1. (110)-oriented surface of P21/c monoclinic HfO2, with water at a chemical potential of -1.5 eV from a free molecule's energy at 0 K, lowest termination found: r2SCAN+rVV10 (remark: not checked against measurements) water coverage 5.3 H2O per nm²
2. monoclinic (P21/c) HfO2 with Si on 6.25% of the cation sites, clamped to the polar phase's (001) plane at -3% biaxial strain, in its own lowest orientation, one quasi-random Hf30Si2O64 cell: PBEsol (remark: not checked against measurements) direction-averaged clamped-strain static permittivity 17.9, ε⊥ at constant strain (long axis ∥ film normal, twofold axis in the film plane) 15.4, mean high-frequency relative permittivity 4.94, minimum principal static dielectric constant (clamped, constant strain) 15.1, second-largest principal static permittivity at constant strain 18.8, largest eigenvalue of the static dielectric tensor at fixed strain 19.9
3. GaEt3 adsorbed on Mo(110), with half a layer of O in threefold hollows (2×1), non-dissociative adsorption, θ = 0.89 nm⁻²: r2SCAN+rVV10 (remark: not checked against measurements; at best metastable, as a reacted form is lower in r2SCAN+rVV10) adsorption energy, negative when adsorption is favourable -1.31 eV
4. H-covered 4H-SiC(11-20), reaction SiH3(g) + H* → SiH4(g) (abstraction by a radical) at a surface Si atom, 1.07 nm² cell: rev-vdW-DF2//r2SCAN+rVV10 (remark: not checked against measurements) pre-reaction adsorption energy, negative when bound -0.21 eV, reaction energy with both reactants and products at infinite separation -0.13 eV, E(adsorbed products) − E(separated reactants), before desorption -0.31 eV, product desorption energy 0.18 eV
5. amorphous In-Ga-Zn oxide (In:Ga:Zn = 2:1:3), O atom (of a hydroxyl; neighbours Zn at 1.89 Å (which has 4 O), Zn at 2.04 Å (5 O), In at 2.30 Å (6 O); H at 0.970 Å; 0.97 Å from the defect) at interstitial H (charge +1; as a hydroxyl; nearest metals Zn at 2.3 Å, Zn at 2.4 Å, Ga at 2.5 Å, In at 2.9 Å and In at 2.9 Å): r2SCAN (remark: not checked against measurements; a learned potential made the glass; without the cell's charged background, about 0.2 eV higher per unit of positive charge; with the core hole its sign may differ) ΔEB(O 1s, initial state) with respect to the pristine-film O average 0.67 eV, initial-state O 1s core-level binding energy shift relative to the same atom in the defect-free structure 1.20 eV
6. gas-phase reaction Mn(SiH3)(CO)5 → Mn(SiH3)(CO)4 + CO: a collision-limit estimate on CCSD(T)//PBE0-D3(BJ) (remark: not checked against measurements; a large T1 diagnostic) upper bound on log10(k∞/s⁻¹) at 200 °C -3.2, upper bound on log10(k∞/s⁻¹) at 300 °C 0.5, upper bound on log10(k∞/s⁻¹) at 400 °C 3.1
7. insertion GaF3(g) + SiH2(g) → Ga(SiH2F)F2(g): PBE0-D3(BJ)//ωB97X-D3(BJ) 298 K reaction enthalpy -322.4 kJ mol⁻¹
8. ordered Si0.5Ge0.5 (F-43m, no. 216), recoiling Ge atom, coordination 4 Si, 144-atom box, 0 K, recoil angle ≈3° to [110] and 33° to a PKA-to-neighbor bond vector, impact parameter b = 0.2 Å for Ge 3.9 Å ahead: r2SCAN molecular dynamics (remark: not checked against measurements; the damage is inferred, as a replacement chain ran right across the periodic cell; from the kinematics of one head-on collision with a free atom) threshold H ion energy for any lasting displacement damage 481 eV, threshold He ion energy for any lasting displacement damage 131 eV, threshold B ion energy for any lasting displacement damage 57.6 eV, threshold F ion energy for any lasting displacement damage 39.5 eV, threshold Ar ion energy for any lasting displacement damage 28.4 eV, threshold As ion energy for any lasting displacement damage 26.0 eV
9. OH-covered Cu2O(100) (5.6 bridging OH per nm²), a model for native Cu oxide, reaction [C6H6N]* + Hf(NMe2)4 → NMe2* + [C6H6N]Hf(NMe2)3 (Hf(NMe2)4 = tetrakis(dimethylamido)hafnium) at a full inhibitor layer of aniline (bound by aniline + OH* → C6H6N* + H2O; 4.2 per nm²), 1.43 nm² slab cell, gas phase at 10 Pa: transition-state theory on HSE06-D3(BJ)//r2SCAN+rVV10 (remark: not checked against measurements; a surface atom is drawn up, over an unknown barrier; an inhibitor lifts off the surface, over an unknown barrier; from a constrained structure, not a true saddle; the final products' energy is unknown; with estimated vibrations) lg(r_net / s⁻¹) per site, competing pathways excluded, T = 150 °C -50.7, lg(r_net / s⁻¹) per site, competing pathways excluded, T = 250 °C -42.1, lg(r_net / s⁻¹) per site, competing pathways excluded, T = 350 °C -36.2
10. reaction Ru(dmbd)(CO)2* → Ru(CO)2* + dmbd* on Ru/Si-terminated CsCl-type RuSi(110), dmbd: 2,3-dimethylbutadiene: RPBE//rev-vdW-DF2 (remark: this method puts whole depositions too far uphill) ΔE_rxn (species adsorbed separately) 0.36 eV
11. ordered Hf0.5Zr0.5O2 (P2_1, no. 4), Si incorporated on the Zr sublattice, atomically ordered alloy, growth limit most favourable to defect formation, silicon and zirconium chemical potentials of -7.11 and -9.04 eV, respectively, measured from the elements: r2SCAN with HSE06 band edges (remark: not checked against measurements) defect formation energy ΔHD,q (q = 0, EF = EV) 2.71 eV, defect formation energy ΔHD,q (q = -1, EF = EV) 7.50 eV, defect formation energy ΔHD,q (q = -2, EF = EV) 12.45 eV, defect formation energy E^f for a mid-gap Fermi level 2.71 eV
12. C segregated to the Σ75 (3 -4 0)/(2 -11 10) asymmetric grain boundary (52.2°) in fcc Rh, lowest-energy decoration found, 5.54 solute atoms per nm²: r2SCAN (remark: the solute changed the boundary's structure; a lower structure may exist) shortest C–Rh interatomic distance 1.94 Å, mean Bader charge on solute C -0.54 e, mean Voronoi volume of the carbon solutes 9.9 Å3
13. polar o-HfO2 with 6.25% of the cations replaced by C, fully relaxed, one Hf30C2O64 SQS, lowest unconstrained polarization switching pathway found for 32 f.u.: r2SCAN+rVV10 transition-state cell volume normalised by the number of cation sites 34.32 Å3, calculated band gap (at the transition state) 3.6 eV
14. reaction Ni(dmap)2* + H* → Ni(dmap)* + Hdmap* on Si-terminated NiSi2(111), Hdmap: 1-dimethylamino-2-propanol, dmap: 1-dimethylamino-2-propoxide: harmonic transition-state theory on optB88-vdW//rev-vdW-DF2 (remark: the same calculation in rev-vdW-DF2 missed its lab check on barriers; the path may rise further; only an estimate, as no saddle converged) log₁₀(k1/s⁻¹), forward step, per site with θ = 1 for each adsorbed reactant, T = 200 °C -1.1, log₁₀(k1/s⁻¹), forward step, per site with θ = 1 for each adsorbed reactant, T = 300 °C 1.3, log₁₀(k1/s⁻¹), forward step, per site with θ = 1 for each adsorbed reactant, T = 400 °C 2.9, log10 kb (s⁻¹ per site, unit coverages) at 300 °C -17.7
15. MnP-type NiSi(010) exposed to 4.4 oxygen atoms per nm², deposited randomly, post-deposition annealed, sample-averaged (N = 2), 114 Å² surface area per cell: PBEsol + Boltzmann transport (remark: the same calculation in r2SCAN missed its lab check on pure metals) diffuse scattering fraction 1 - p (0 for specular scattering) 0.870, direction-averaged (ρ − ρ_bulk)·d per surface of a thick film 18.91 μΩ cm nm, one surface's contribution to (ρ − ρ0)d in a thick film with current along [100] 14.74 μΩ cm nm, one surface's contribution to (ρ − ρ0)d in a thick film with current along [001] 23.08 μΩ cm nm
16. the reaction CH2CHCHC* → CHCHCHC* + H* on Si-terminated tetragonal WSi2(112): harmonic transition-state theory on RPBE//rev-vdW-DF2 log10 kb (s⁻¹ per site, unit coverages) at 300 °C 3.9
17. gas-phase dissociation BaMe2 → BaMe + CH3: B2GP-PLYP-D3(BJ)//ωB97X-D3(BJ) (remark: not checked against measurements) bond cleavage energy at 0 K 1.91 eV
18. (0001)-oriented α-Al2O3 with its surface hydroxylated to 15.3 bridging OH per nm², Al atom (in CH3AlCl; bonded to C and Cl, and to 3 O of the surface) of the adsorbed product of the step O-H* + AlMe2Cl → O-AlMeCl* + CH4, surface coverage 0.73 nm⁻²: HSE06 ΔSCF on r2SCAN+rVV10 geometries (remark: its lab check passed, but had no case like this; the product may have lower forms) Al 2p3/2 binding energy shift relative to the substrate peak 0.32 eV
19. Hf2Ge (I4/mcm, no. 140), relaxed using the r2SCAN functional: r2SCAN + Boltzmann transport with a constant mean free path (remark: this method missed its lab check; so anisotropic that a polycrystal's value can lie far from the mean) low-field Hall coefficient R0 for H ∥ a at T = 295 K 2.96 ×10⁻¹⁰ m³/C, ordinary Hall coefficient R0 in the low-field limit (T = 295 K, H ∥ c, negative for electrons) 12.0 ×10⁻¹⁰ m³/C, directional mean of the ordinary Hall coefficient for ωcτ ≪ 1 at 295 K (RH < 0 for electrons) 5.97 ×10⁻¹⁰ m³/C
20. InGaZnO4 (amorphous, quench rate = 270 K/ps), O atom (neighbours Ga at 1.95 Å (which has 4 O), Ga at 1.99 Å (5 O), Zn at 2.01 Å (4 O), In at 2.23 Å (5 O)), pristine structure from quench run 4, 1 eV line broadening, absolute energy scale set by the measured peak of ZnO: r2SCAN with a full core hole (remark: not checked against measurements; a learned potential made the glass) X-ray absorption cross-section σ at O K-edge peak 1 of 3 1.04 Mb, cross section at the 2nd of 3 maxima in the O K-edge NEXAFS 0.89 Mb, O K-edge absorption cross section at the 3rd of 3 peaks 0.36 Mb
21. RhAl (Pm-3m, no. 221), slip by [001] on (110): RPBE on r2SCAN geometries (remark: not checked against measurements) unstable SFE with out-of-plane relaxation only 1293 mJ/m²
22. clean (100) surface of silicon with p(2×2) ordering of buckled dimers, surface Si atom (bonded to 3 Si, and to O of the adsorbate; 0.7 Å below the adsorbate-free surface's top heavy atom) beside intact adsorbed SOCl2, surface coverage 0.85 nm⁻²: r2SCAN ΔSCF on r2SCAN+rVV10 geometries (remark: its lab check passed, but had no case like this; at best metastable, as a reacted form is lower; a bond of the surface opens) Si 2p3/2 XPS binding energy referred to the vacuum level of the surface before adsorption and calibrated to a single measured peak 105.40 eV, Si 2p3/2 binding energy shift relative to the substrate peak 1.16 eV, initial-state part of BE(Si 2p3/2) − BE(substrate Si 2p3/2) 1.01 eV, final-state contribution to the Si 2p3/2 core-level shift relative to the substrate peak 0.15 eV
23. OH-covered SiO2 (0001) surface (α-quartz model) with 9.7 silanediol-type hydroxyls per nm², counted as OH, etch step (*O)2Si(OH)2 + HF(g) + HF(g) → (*O)SiF(OH)2 + *OH + HF(g) (HF breaking the Si-O back bond, with a second HF as the proton's relay), 1.44 nm² surface cell: HSE06-D3(BJ)//r2SCAN+rVV10 (remark: r2SCAN+rVV10 missed its lab check on barriers; a higher saddle may lie on the way; a lower path may exist; the saddle covers only a later part of the step; the saddle covers only part of the step) reverse activation energy from the adsorbed products 0.59 eV
24. amorphous In-Ga-Zn oxide (In:Ga:Zn = 4:1:1), O atom (bonded to 2 In and 1 Zn at 1.92 to 2.09 Å), defect-free, quenched sample 2: r2SCAN (remark: such values missed their lab check; a learned potential made the glass) C_Q(¹⁷O) 4.25 MHz, quadrupole asymmetry parameter η 0.30